Computed values

In4Se3S (P3m1)
functional: r2SCAN+D3(BJ)
unit-cell parameter a: 3.984 Å
unit-cell parameter c: 16.79 Å
mass per unit volume: 5.239 g/cm³
average nearest-neighbour interatomic distance: 2.614 Å

Ce2RuBiO6 (P4/mmm)
functional: DFT-LDA
remark: doubtful: it includes the strain energy of another functional's geometry
heat of formation: -1.92 eV/atom

CsCeO2 (P4/mmm), +2% uniaxial strain along [001]
functional: GGA-PBE
Fermi velocity averaged over the Fermi surface: 0.963 10⁵ m/s
maximum local spin moment: 0.447 Bohr magnetons
strain energy: 0.567 meV per atom
σ_uniaxial (tensile > 0): 0.539 GPa

R8 germanium (R-3), +0.8% (0001) biaxial strain
functional: GGA-PBE
εzz (z normal to the (0001) plane): -0.506 %

Cu4KSe3 (P4/mmm)
functional: PET-OMAD-S (machine-learned potential)
volume: 18.8 Å^3/atom

ordered Ga0.5Al1.5O3 (R3), -3% uniaxial deformation along [0001]
functional: GGA-PBE
strain averaged over the two transverse directions: 0.610 %

cubic cesium lead trichloride
functional: GGA-PBE
calculated minimum direct band gap: 2.140 eV

BiSbSe3 (R3m), +1% (0001) biaxial strain
functional: DFT-LDA
volume: 27.3 Å^3/atom

Mg3S2Se (Cm)
functional: GGA-PBEsol
heat of formation: -1.35 eV/atom

N4Sn2Zr (R3m)
functional: GGA-PBEsol
stiffness matrix element C13: 118.3 GPa
stiffness matrix element C33: 308.2 GPa
stiffness matrix element C44: 73.03 GPa
νH: 0.307
vL (polycrystal): 6.579 km/s
polycrystalline shear wave velocity: 3.472 km/s

Al2C2Hf3Ti (P3m1), +0.75% (10-10) biaxial strain
functional: GGA-PBEsol
DOS within ~0.2 eV of EF: 0.320 states/eV per atom
strain energy: 1.595 meV per atom
average in-plane stress (σxx + σyy)/2 (tensile > 0): 2.333 GPa

AlFeLa2O6 (P4/mmm)
functional: r²SCAN
maximum local spin moment: 4.128 Bohr magnetons

Bi2ClO4Y (P4/mmm), +1.5% uniaxial deformation along [001]
functional: GGA-PBE
softest optical mode frequency at q = 0 (negative if unstable): 52.41 cm^-1
direction-averaged optical dielectric constant: 5.417
directionally averaged long-wavelength refractive index: 2.328

AlAsInP (Pmm2)
functional: GW (G₀W₀@PBE)
calculated minimum direct band gap: 1.569 eV

CuHfO6ScTi (R3)
functional: SevenNet-l3i5 (machine-learned potential)
volume: 11.8 Å^3/atom

AlInN3Y (P3m1)
functional: r²SCAN
hole conductivity effective mass (directional harmonic mean): 0.735 m₀